| Formula | Case | Method | Remark | Result |
|---|---|---|---|---|
| (111) surface of silicon with every outermost atom terminated by a single hydrogen atom | etch step (*Si)GeF3 + HCl(g) → *SiH + GeClF3(g) (HCl breaking the last Ge-Si back bond), cell area 1.15 nm² | r²SCAN+rVV10 | its k-points omit Γ, so the gap may be too wide | highest occupied orbital energy of the initial slab on the absolute vacuum scale -5.98 eV; position of the slab's lowest empty level prior to reaction, with the vacuum level set to zero -4.55 eV; vacuum-referenced energy of the slab's highest occupied state after reaction and desorption of any volatile product -5.05 eV |
| methylated amorphous SiO2 with 2.8 Si-CH3/nm² and 1.4 OH/nm² (model of SiOCH) | inhibitor layer of phenol (bound by phenol → C6H5O* + H*, opening a bond of the surface), supercell area 1.45 nm², surface density 0.7 molecules per nm² | r²SCAN+rVV10 | one patch of a glass that a learned potential made; the slab may have a lower form; this layer may not form | slab E_HOMO (vacuum level = 0) -6.07 eV; E_LUMO of the slab relative to E_vac -1.19 eV |
| bare MgO(100) | etch step *OH + *OH → *O + H2O(g) (H2O forming from OH and a neighbouring OH; once the site has reacted with 2 HF), 1.41 nm² cell | r²SCAN+rVV10 | the initial surface may have a lower form | highest occupied orbital energy of the initial slab on the absolute vacuum scale -6.49 eV; position of the slab's lowest empty level prior to reaction, with the vacuum level set to zero -2.31 eV |
| fluorinated α-Al2O3(0001), with 15.3 F per nm² | 1.37 nm² cell | HSE06-D3(BJ)//r²SCAN+rVV10 | - | vacuum-referenced valence-band maximum (VBM) of the slab -10.19 eV; conduction band edge position of the slab vs. vacuum -1.50 eV |